Simulation summary

TiBr adsorbed on Si-terminated C54-TiSi2(111) was studied in r²SCAN+rVV10//rev-vdW-DF2 (remark: the same calculation in rev-vdW-DF2 missed its lab check), where its formation energy, ΔE_form, using solid Ti, HBr gas and H2 gas as references equals -2.60 eV. O at the coincidence interface of Ru(0001) with N-terminated TiN(111) (one solute atom per 1.01 nm², matched at 16:13 surface cells, rotated by 13.9°, TiN strained by 0.3% and 0.3%) was studied in r2SCAN meta-GGA (remark: this method missed its lab check; an idealized interface, with no sites tried inside the TiN), where its ΔW_sep per solute atom (Rice-Wang), solute on the Ru fracture surface, negative for embrittlement equals -2.28 eV and its change in work of separation per unit area (solute on the Ru fracture surface) equals -0.36 J m-2.